Computed values

Formula & Symmetry & Functional & Calculated minimum direct energy gap [eV] \\
\hline
Sr₃Mg₂Ag₂As₄ & P3̄m1 & HSE06 & 0.811 \\
Mg₂ZnSe₂Te & I4̄m2 & HSE06 & 2.633 \\